First-principles data

Formula & Symmetry & Case & Functional & Remark & Nuclear quadrupole coupling constant (NQCC) of gallium-69 [MHz] & Asymmetry parameter η \\
\hline
wurtzite GaN & P63mc & Fe on Ga's site next to Sn on Ga's site, charge +1, spin 5/2, about Cs symmetry, nucleus: Ga with 4 N at 1.92 to 1.97 Å, 3.23 Å from the atom with the most spin, mean of 2 alike & hybrid DFT (HSE06) & the sign means little, as η is near 1 & 10.1 & 0.95 \\